First-principles data

We ran ωB97M-V/SMD//B3LYP-D4 with no outer waters on the neutral complex [Zn(H2PO4)2(H2O)3] in water (trigonal bipyramidal, singlet, ligand bound by 2 phosphoryl O, protonated at phosphoryl O ×4; ligand, in any protonation state: phosphate) and found that its Wiberg bond order from Zn to the ligand's phosphoryl O is 0.16, its smallest WBI between Zn and a coordinated water molecule is 0.11 and its maximum Zn–OH₂ Wiberg bond index is 0.13.